{"compound": "Rb₂CaMgF₆", "space_group": "No. 225", "system": "4.5 GPa", "method": "DFT-PBEsol", "remark": "without LO-TO splitting", "ω_max(Γ) [1/cm]": 520}
{"compound": "La₂NiGa", "space_group": "No. 160", "method": "AM05", "D(E) averaged from about 0.2 eV below to about 0.2 eV above EF [states/eV per atom]": 0.941, "average band velocity magnitude at EF [10⁵ m/s]": 2.825}